DFT results

DFT-LDA gives cubic CsPbF$_3$ (+1.5% equibiaxial strain in (001), other strain components zero) an energy relative to the unstrained structure of 4.186 meV atom⁻¹ and a mean in-plane stress (negative in compression) of 1.983 GPa.
DFT-LDA gives Li5AgCl6 (C2/m) (-1% biaxial strain in the (010) plane) an energy relative to the unstrained structure of 0.954 meV atom⁻¹ and a mean in-plane stress (negative in compression) of -0.819 GPa.
MACE-MPA-0 (machine-learned potential) predicts that Au3 S2 Ta1 Te2 (Cmm2) (-2.4% equibiaxial strain in (010), other strain components zero) has an energy relative to the unstrained structure of 5.485 meV atom⁻¹ and a mean in-plane stress (negative in compression) of -1.427 GPa.
GGA-PBEsol gives Ge1 Pd2 Si1 (P2$_1$) ((100) biaxial strain, ε = +3%) (remark: doubtful) an energy relative to the unstrained structure of 12.13 meV atom⁻¹.
Tersoff (force field) predicts that Ge1 Si1 (P3m1) ((0001) biaxial strain, ε = +0.8%) has an energy relative to the unstrained structure of 1.681 meV atom⁻¹ and a mean in-plane stress (negative in compression) of 1.564 GPa.
MACE-MPA-0 (machine-learned potential) predicts that Ge1 O8 Si3 (P3) (ε_[0001] = -0.8%, uniaxial) has an energy relative to the unstrained structure of 0.642 meV atom⁻¹ and a stress along the uniaxial loading direction (positive for tension) of -1.525 GPa.
PET-OMat-S (machine-learned potential) predicts that Pt3Ni3Al2 (Pmmm) (+0.8% biaxial strain in the (001) plane) has an energy relative to the unstrained structure of 1.256 meV atom⁻¹ and a mean in-plane stress (negative in compression) of 1.857 GPa.
PET-OMat-S (machine-learned potential) gives wurtzite InN (-4.5% equibiaxial strain in (10$\bar{1}$0), other strain components zero) an energy relative to the unstrained structure of 61.83 meV atom⁻¹ and a mean in-plane stress (negative in compression) of -14.91 GPa.
DFT-LDA predicts that Al1 Ga1 N2 (P3m1) (ε_[11$\bar{2}$0] = -0.75%, uniaxial) has an energy relative to the unstrained structure of 0.627 meV atom⁻¹ and a stress along the uniaxial loading direction (positive for tension) of -2.411 GPa.
PET-OMat-S (machine-learned potential) predicts that V3As2Se3 (P-62m) (+3% shear strain between [0001] and [1-100]) (remark: not the ground state) has an energy relative to the unstrained structure of 0.660 meV atom⁻¹ and a shear stress component of 0.479 GPa.
PET-OMAD-S (machine-learned potential) predicts that Ti5Te2Se2 (C2/m) (-1.2% biaxial strain in the (100) plane) has an energy relative to the unstrained structure of 2.330 meV atom⁻¹ and a mean in-plane stress (negative in compression) of -1.624 GPa.
GFN1-xTB (tight binding) gives As1 Ga2 P1 (P3m1) ((0001) biaxial strain, ε = -3%) an energy relative to the unstrained structure of 20.09 meV atom⁻¹ and a mean in-plane stress (negative in compression) of -4.858 GPa.
PET-OMat-S (machine-learned potential) gives C1 Ca1 F1 K1 O3 (P$\bar{6}$m2) ((0001) biaxial strain, ε = -2.4%) an energy relative to the unstrained structure of 6.567 meV atom⁻¹ and a mean in-plane stress (negative in compression) of -3.131 GPa.
GGA-PBE predicts that Au4 Ru1 (R$\bar{3}$m) ((0001) biaxial strain, ε = +0.75%) (remark: doubtful) has an energy relative to the unstrained structure of 1.408 meV atom⁻¹.
GGA-PBEsol gives Al3 In1 N4 (Cm) (ε_[001] = -0.5%, uniaxial) an energy relative to the unstrained structure of 0.244 meV atom⁻¹ and a stress along the uniaxial loading direction (positive for tension) of -1.256 GPa.
GGA-PBEsol gives FeSi-type RuSi ((001) biaxial strain, ε = -1.5%) an energy relative to the unstrained structure of 6.063 meV atom⁻¹ and a mean in-plane stress (negative in compression) of -5.000 GPa.
GGA-PBEsol gives Mg2 O5 Zn3 (Cm) ((001) biaxial strain, ε = +1.2%) an energy relative to the unstrained structure of 1.363 meV atom⁻¹ and a mean in-plane stress (negative in compression) of 1.609 GPa.
MACE-MPA-0 (machine-learned potential) gives Al1 B1 N2 (P3m1) ((0001) biaxial strain, ε = -1.2%) an energy relative to the unstrained structure of 4.018 meV atom⁻¹ and a mean in-plane stress (negative in compression) of -6.579 GPa.
PET-OMat-S (machine-learned potential) gives Ge1 Li1 O5 Ta1 (C2/c) (ε_[010] = -1.2%, uniaxial) an energy relative to the unstrained structure of 0.867 meV atom⁻¹ and a stress along the uniaxial loading direction (positive for tension) of -1.800 GPa.
MACE-MPA-0 (machine-learned potential) predicts that Ni1 Ru3 (Pmmm) ((001) biaxial strain, ε = +1%) has an energy relative to the unstrained structure of 4.421 meV atom⁻¹ and a mean in-plane stress (negative in compression) of 5.272 GPa.
MACE-MPA-0 (machine-learned potential) gives Bi1 Li2 Nb1 O6 (R3) (ε_[0001] = +2%, uniaxial) an energy relative to the unstrained structure of 1.765 meV atom⁻¹ and a stress along the uniaxial loading direction (positive for tension) of 2.250 GPa.
rev-vdW-DF2 gives Mo4 S1 Te7 (P3m1) (applied [1$\bar{1}$00]–[11$\bar{2}$0] shear of +2.25%) an energy relative to the unstrained structure of 1.980 meV atom⁻¹ and a shear stress component of 1.155 GPa.
GFN1-xTB (tight binding) gives S1 Se1 W1 (Pm) ((001) biaxial strain, ε = -3.6%) an energy relative to the unstrained structure of 34.24 meV atom⁻¹ and a mean in-plane stress (negative in compression) of -9.154 GPa.
PET-OMat-S (machine-learned potential) gives Cd2 Se1 Te1 (P3m1) ((0001) biaxial strain, ε = +3%) an energy relative to the unstrained structure of 12.21 meV atom⁻¹ and a mean in-plane stress (negative in compression) of 1.915 GPa.
PBE+D3(BJ) gives alpha-TiNBr (+1.5% equibiaxial strain in (001), other strain components zero) an energy relative to the unstrained structure of 5.709 meV atom⁻¹ and a mean in-plane stress (negative in compression) of 3.381 GPa.
PET-OMat-S (machine-learned potential) gives Mo1 O12 W3 (P4mm) ((001) biaxial strain, ε = +1.6%) an energy relative to the unstrained structure of 10.33 meV atom⁻¹ and a mean in-plane stress (negative in compression) of 7.431 GPa.
DFT-LDA predicts that an isolated sheet of Br4 Fe1 Mn1 (uniaxial ΔL/L$_0$ = +1% along the in-plane direction orthogonal to a shortest lattice vector) (remark: doubtful: it includes the strain energy of another functional's geometry) has an energy relative to the unstrained structure of 2.133 meV atom⁻¹.
rigid-ion Morse (force field) predicts that Ba3SnTi2O9 (P4/mmm) (+1.6% uniaxial strain along [001], other dimensions held) has an energy relative to the unstrained structure of 2.464 meV atom⁻¹ and a stress along the uniaxial loading direction (positive for tension) of 3.630 GPa.
PBEsol+D3(BJ) gives Cd8 S7 Se1 (P3m1) (ε = +4.5% along [1$\bar{1}$00], all other strain components zero) an energy relative to the unstrained structure of 13.37 meV atom⁻¹ and a stress along the uniaxial loading direction (positive for tension) of 3.759 GPa.
PET-MAD-S 1.6+D3(BJ) (machine-learned potential) gives S2 Se2 Sn1 Zr1 (P3m1) (ε = +2% along [1$\bar{1}$00], all other strain components zero) an energy relative to the unstrained structure of 3.665 meV atom⁻¹ and a stress along the uniaxial loading direction (positive for tension) of 2.356 GPa.
PET-OMat-S (machine-learned potential) predicts that Fe1 Ni9 Pt2 (P4/mmm) (ε_[001] = -1%, uniaxial) has an energy relative to the unstrained structure of 0.569 meV atom⁻¹ and a stress along the uniaxial loading direction (positive for tension) of -1.535 GPa.
GGA-PBE predicts that S2 Se5 Zn7 (R3m) (ε_[0001] = +1.5%, uniaxial) has an energy relative to the unstrained structure of 1.333 meV atom⁻¹ and a stress along the uniaxial loading direction (positive for tension) of 1.448 GPa.